Computed values

formula & space group & case & method & theoretical VBM–CBM gap [eV] \\
\hline
WMoSSe3 & P3m1 & +3% biaxial strain in the (0001) plane & LDA & 0.20 \\